{"formula": "copper germanate (CuGeO3)", "sg": "#2", "xc": "r2SCAN+U+rVV10", "G [GPa]": 47, "E-modulus [GPa]": 122}